DFT results

orthorhombic In₁₁TiW₁₂O₄₈ (Cmmm) was studied in HSE06, where its computed band gap equals 1.43 eV.